First-principles data

monoclinic Sn₄H₈N₂S₂ (space group C2/c, monoclinic); r²SCAN+rVV10; effective mass of electrons: 0.67 mₑ
trigonal Tl₂Se (space group P-3m1, trigonal); DFT (PBEsol); elastic constant C33: 21.59 GPa; elastic constant C44: 18.66 GPa; isotropic Poisson ratio (VRH): 0.298; longitudinal acoustic velocity (polycrystalline average): 2.022 km/s; speed of sound (shear waves, polycrystal): 1.085 km/s; θ_D from the mean sound velocity: 115.1 K
hexagonal Pd₂BiTe (space group P-6m2, hexagonal); OFR2; formation energy per atom: -0.4 eV atom⁻¹
tetragonal Sr₂Mo₂NO₅ (space group P4/mmm, tetragonal); DFT-LDA; computed band gap: 0.0 eV
trigonal Fe₃Co₂ (space group P-3m1, trigonal), -3% biaxial strain in the (0001) plane; r2SCAN meta-GGA; total magnetic moment per atom: 2.4 μB per atom
trigonal Mn₂Ru₃Zn (space group P-3m1, trigonal); BEEF-vdW; mean atomic volume: 14 Å³/atom
cubic MnPtPdSn (space group F-43m, cubic), at 4 GPa; DFT (PBEsol); density of electronic states g(E) within roughly 0.2 eV on either side of the Fermi level: 0.472 states/eV per atom; average Fermi velocity: 6.308 10⁵ m/s; spin polarization P close to the Fermi level: -20.30 %; largest single-site spin moment (m_max): 3.670 μ_B
trigonal Ti₃ZrBi₂P₂ (space group P3m1, trigonal); HSE06 hybrid DFT; density of electronic states g(E) within roughly 0.2 eV on either side of the Fermi level: 0.263 states/eV per atom